DFT results

ZrSi₂O₆ (C222), -3% biaxial strain in the (100) plane by HSE06@PBE -> computed smallest direct gap 6.992 eV